Calculated properties

formula, space group, system, functional, remark, result
non-crystalline In–Ga–Zn oxide with [In]:[Ga]:[Zn] = 2:1:3, -, "O atom (bonded to 2 In and 2 Zn at 1.96 to 2.37 Å), pristine structure from quench run 3", r²SCAN with semicore states, such values missed their lab check; a learned potential made the glass, quadrupole coupling C_Q of ¹⁷O 2.49 MHz
the reaction Co(Me-amd)2* → Co(CH3NC(CH3)NCH2)(Me-amd)* + H* on Co/Si-terminated CoSi(100) precovered with 14.1 Si per nm², -, "1.56 nm² cell, Me-amd: N,N'-dimethylacetamidinate", harmonic transition-state theory on rev-vdW-DF2, "this method missed its lab check on clean surfaces' barriers; the surface itself rearranges; may be too fast, as any rise to the separated fragments isn't counted", log10 of the forward rate constant in s⁻¹ (200 °C) -0.2; log10 of the forward rate constant in s⁻¹ (300 °C) 2.1; log10 of the forward rate constant in s⁻¹ (400 °C) 3.7; log10 of the reaction probability per collision from the gas (300 °C) 0.0
MnP-type NiSi (111) twin boundary with Mn in place of Si, -, 0.88 at/nm² of solute, PBEsol, not checked against measurements; the solute's site lies off the boundary plane, segregation energy from the same sort of site in bulk NiSi (negative if bound) (most stable site) -0.07 eV
MoO2(acac)2 adsorbed on Mo(110) precovered with 14.3 Zn per nm², -, "1.75 nm² cell, acac: acetylacetonate", optB88-vdW//rev-vdW-DF2, the same calculation in rev-vdW-DF2 missed its lab check on clean surfaces, adsorption energy (negative if bound) -1.95 eV
Si on N's site with added H near the interface of Si3N4 on the polar faces of GaN, -, "at a depth of 3.9 Å in GaN, measured from interface 1 between its Ga face (0001) and Si3N4", HISS, one site in one model; includes a wider rearrangement of the stack; its depth differs with its charge; not checked against measurements, binding energy (positive if bound) relative to a free H atom (charge +3 before and after) 1.55 eV; binding energy (positive if bound) relative to a free H atom (charge +2 before and after) 2.28 eV; binding energy (positive if bound) relative to a free H atom (charge +1 before and after) 2.59 eV; binding energy (positive if bound) relative to a free H atom (charge 0 before and after) 2.20 eV; binding energy (positive if bound) relative to a free H atom (Fermi level at the VBM of GaN) 3.52 eV; binding energy (positive if bound) relative to a free H atom (Fermi level at mid-gap of GaN) 1.61 eV
w-aluminum nitride, -, "aluminum-site tungsten, charge +1, spin 1, about C3v symmetry, nucleus: Al with 4 N at 1.87 to 1.90 Å, 3.19 Å from the atom with the most spin, mean of 6 alike", HSE06, -, quadrupole coupling eQVzz/h of ²⁷Al 3.75 MHz; field-gradient asymmetry η 0.83; net spin on the atom (in its Voronoi cell) 0.011 electrons; net s spin on the atom (in its PAW sphere) 0.002 electrons; net p spin on the atom (in its PAW sphere) 0.004 electrons; net d spin on the atom (in its PAW sphere) 0.001 electrons
Ni5Al3, Cmmm, "interstitial N next to a vacancy of Ni, vacancy on the 2a Ni site, with the a axis shorter than b", r²SCAN, -, relaxation volume (192-site supercell) 5.0 Å³; distance from the defect atom to the nearest Al atom 1.87 Å; distance from the N defect atom to the center of the vacant site 1.69 Å; Bader charge of the N defect atom -2.09 e
a bilayer of GaSe-type GaInS2 (S-Ga-In-S from the bottom) sliding from AbbA BccB to AbbA CaaC stacking, -, "sites lettered from the bottom, anions in capitals", r²SCAN+rVV10, not checked against measurements, magnitude of the electrostatic potential step across a lone GaSe-type GaInS2 layer on this lattice 0.405 V; change in the electrostatic potential step (vacuum above minus below) -0.2 mV; switchable 2D polarization (half the magnitude of the change in the vertical dipole per area) 0.001 pC/m; interlayer binding energy (in AbbA BccB stacking) 15.28 meV/Å²; sliding barrier (out of AbbA BccB stacking) 17.02 meV per unit cell; sliding barrier per area (out of AbbA BccB stacking) 1.429 meV/Å²
cubic diamond (carbon), -, "vacancy adjacent to a substitutional beryllium dopant, lowest-energy configuration for each charge state", HSEsol, -, transition level above valence band (0/-1) 2.01 eV; pressure coefficient of the transition level's height above the valence band (0/-1) 4 meV/GPa; pressure coefficient of the transition level's depth below the conduction band (0/-1) 2 meV/GPa
rhombohedral perovskite lanthanum aluminate, -, ruthenium interstitial, HSE06, a lower state may be missing; this method missed its lab check on levels, emission width at 300 K (hole capture at charge 0) 0.65 eV
amorphous Ga2O3 (a-Ga2O3), -, "O atom (bonded to 3 Ga at 1.87 to 1.88 Å), pristine structure from quench run 5", LAK on r²SCAN geometries, such values missed their lab check; a learned potential made the glass, quadrupole coupling C_Q of ¹⁷O 4.55 MHz
α-cristobalite SiO2(101) with 4.9 single silanols per nm², -, "Cl atom (in ClOV; bonded to V) of the adsorbed product of the step O-VOCl2* + H → O-VOCl* + HCl (earlier: VOCl3 binds at O-H and loses Cl as HCl), coverage 0.61 per nm²", r²SCAN ΔSCF on r²SCAN+rVV10 geometries, "its lab check passed, but had no case like this; the product may have lower forms", "core-level Cl 2p3/2 binding energy (from the vacuum level of the adsorbate-free surface, calibrated to one measured line) 204.45 eV"
dangling-bond center Ga2Al≡As• near the interface between Al2O3 and an As-terminated GaAs(001) substrate, -, "1.0 Å into the GaAs from interface 2, the lower As-terminated (001) face of GaAs against Al2O3, total charge 0, reaction: As• + NH3 → As-NH2 + H", r²SCAN, "one path at one site in one model; the released atom ends up bonded, not free; only H's modes are counted, with one too many at the saddle; not checked against measurements", zero-point correction to the forward barrier (with hydrogen) -0.153 eV; zero-point correction to the forward barrier (with deuterium) -0.108 eV; zero-point correction to the reverse barrier (with hydrogen) -0.036 eV; zero-point correction to the reverse barrier (with deuterium) -0.025 eV; zero-point correction to the reaction energy (with hydrogen) -0.117 eV; zero-point correction to the reaction energy (with deuterium) -0.083 eV
bare aluminum (111) substrate, -, "gain peak (mostly the antisymmetric deformation of CH3 bonded to N; the lower in wavenumber of 2 such) in the infrared difference spectrum (after less before, reacting groups only, field normal to the surface, 20 cm-1 line width) of the step SiMe3(NMe2) → SiMe3* + NMe2*, 1.1 nm² supercell", r²SCAN+rVV10, not checked against measurements; the product may have lower forms, "infrared intensity gained (per cell, as that of one line of the same height) 2.6 km/mol"
Ru(Me-amd)2(CO)2 adsorbed on Al-terminated RuAl(100) precovered with 2.5 CH3 per nm², -, "1.61 nm² cell, Me-amd: N,N'-dimethylacetamidinate", r²SCAN+rVV10//rev-vdW-DF2, the same calculation in rev-vdW-DF2 missed its lab check on clean surfaces, adsorption energy (negative if bound) -2.94 eV; change in adsorption energy from the clean surface (positive if weaker) -0.71 eV
beta-silicon nitride, -, "hydrogen interstitial adjacent to a nitrogen monovacancy, N site, CN = 3 (Si), d_avg = 1.74 Å, M = 0 μB (q = 0), 1 μB (q = -1), metastable at q = 0", DD-r²SCAN, one charge is never the lowest (negative U); such values missed their lab check, vertical emission energy if radiative (electron capture at charge 0) 1.03 eV; vertical photoionization energy (electron release from charge -1) 4.03 eV; vertical emission energy if radiative (hole capture at charge -1) 2.92 eV; vertical photoionization energy (hole release from charge 0) 5.92 eV
amorphous InGaZnO4 (a-InGaZnO4), -, "O atom (bonded to 1 In, 1 Ga and 1 Zn; 3.62 Å from the defect) at an O vacancy with one H 4.0 Å away (charge -1; as H on metal; the missing O was bonded to 1 In, 1 Ga and 1 Zn; the metals nearest to the vacant site are Ga at 1.4 Å, In at 1.7 Å, Zn at 2.2 Å, Zn at 3.3 Å and In at 3.5 Å)", HSE06 on r²SCAN geometries, "such values missed their lab check; a learned potential made the glass; metals trap two of the electrons, and in HSE06 such forms are almost never as stable as charge +1", quadrupole coupling C_Q of ¹⁷O 4.74 MHz
AlH(CH3) on Al-terminated Al3Ta(110) with 8.6 preadsorbed CH3O per nm², -, 1.4 nm² surface supercell, r²SCAN+rVV10//rev-vdW-DF2, the same calculation in rev-vdW-DF2 missed its lab check on clean surfaces; the surface itself rearranges; the layer rearranges into a lower form than its reference; an adsorbed state may be short-lived; the layer has a lower arrangement that the search missed, formation energy (against Al(s) and CH4(g)) 0.48 eV; change in adsorption energy from the clean surface (positive if weaker) 0.48 eV
4H-silicon carbide, -, "nitrogen interstitial adjacent to carbon-site sulfur, 4H polytype, charge 0, spin 1/2, on the hexagonal site of C, about C1 symmetry, nucleus: C with 4 Si at 1.84 to 1.88 Å, 1.84 Å from the atom with the most spin", HSE06, this charge is never the stable one, isotropic ¹³C hyperfine coupling a 41.0 MHz; axial ¹³C hyperfine coupling b (A∥ = a + 2b) 2.16 MHz; net spin on the atom (in its Voronoi cell) 0.038 electrons; net s spin on the atom (in its PAW sphere) 0.006 electrons; net p spin on the atom (in its PAW sphere) 0.007 electrons
CH3CH2I* decomposition to CH3CHI* + H* over Ir(111) in the presence of coadsorbed ethylcyclopentadienyl (EtCp) at 1.9 nm⁻², -, 1.61 nm² surface supercell, rev-vdW-DF2, this method missed its lab check on clean surfaces' barriers; any barrier to entering the layer is left out; a reactant or product has no intact minimum, energy of the transition state relative to the gas-phase reactant 0.10 eV
gaseous TaCl4(OSiMe3), -, name: tetrachloro(trimethylsiloxo)tantalum, G0W0@ωB97X-D3(BJ)//ωB97X-D3(BJ), not checked against measurements, "binding energy of occupied level 7 (counted from the highest, with levels of like energy grouped) 12.6 eV; binding energy of occupied level 8 (counted from the highest, with levels of like energy grouped) 12.9 eV; binding energy of occupied level 9 (counted from the highest, with levels of like energy grouped) 13.1 eV; binding energy of occupied level 10 (counted from the highest, with levels of like energy grouped) 13.6 eV; binding energy of occupied level 11 (counted from the highest, with levels of like energy grouped) 14.0 eV; binding energy of occupied level 12 (counted from the highest, with levels of like energy grouped) 14.1 eV"
bixbyite-phase Y2O3 (111) surface after fluorination (3.1 × 10¹⁴ bridging F atoms/cm²), -, "O atom (in ClMoO2; bonded to Mo) of reacted MoO2Cl2 (split into ClMoO2 (on O and Y) and Cl (on Y)), surface coverage 0.52 nm⁻²", r²SCAN ΔSCF on r²SCAN+rVV10 geometries, "its lab check passed, but had no case like this; other products may be lower; less sure, as electrons probably drifted into a level that the hole pulls down", "core-level O 1s binding energy (from the vacuum level of the adsorbate-free surface, calibrated to one measured line) 536.28 eV; core-level O 1s binding-energy shift (relative to the substrate's own line) 2.31 eV; final-state (screening) part of the O 1s shift (relative to the substrate's own line) -0.09 eV"
step in which adsorbed Al(CH3)2 and adsorbed NiCl2 react to give adsorbed Al(CH3)2Cl and adsorbed NiCl on Al-terminated NiAl(100), -, -, rev-vdW-DF2, "this method missed its lab check; close to its periodic image, so may depend on the cell's size; further bonds break past the saddle", activation barrier from the separately adsorbed reactants 0.43 eV
(2×1) Si(100) with one hydrogen atom chemisorbed on each atom of the surface dimers, -, "etch step (*Si)2(*SiH)Si• + Cl2(g) → (*Si)2(*SiH)SiCl + Cl(g) (the dangling bond taking Cl from Cl2), 1.18 nm² supercell", r²SCAN+rVV10, "its k-points omit Γ, so the gap may be too wide", "highest occupied level of the slab (before the step, relative to vacuum) -5.11 eV; lowest unoccupied level of the slab (before the step, relative to vacuum) -3.98 eV"